crystal, system, theory, result
α-aluminum(III) oxide, "N–Mg defect pair (N_O–Mg_Al), charge +1, spin 1/2, about C1 symmetry, nucleus: Al with 5 O at 1.85 to 1.97 Å and 1 N at 1.93 Å, 1.93 Å from the atom with the most spin", HSE06, aluminum-27 nuclear quadrupole coupling eQV_zz/h -5.22 MHz; EFG asymmetry (Vxx − Vyy)/Vzz 0.78; integrated spin magnetization in the atom's Voronoi volume -0.003 electrons; net s-electron spin within the atom's projector augmented-wave sphere -0.003 electrons; p-projected spin magnetization within the atom's PAW sphere -0.004 electrons
w-aluminium nitride, "Zr–Hf defect pair (Zr_Al–Hf_Al), charge -1, spin 1/2, about Cs symmetry, nucleus: Al with 4 N at 1.87 to 1.89 Å, 2.82 Å from the atom with the most spin, mean of 2 alike", HSE06, aluminum-27 nuclear quadrupole coupling eQV_zz/h -3.20 MHz; EFG asymmetry (Vxx − Vyy)/Vzz 0.26; integrated spin magnetization in the atom's Voronoi volume 0.053 electrons; p-projected spin magnetization within the atom's PAW sphere 0.003 electrons; d-orbital spin population in the atom's PAW sphere 0.009 electrons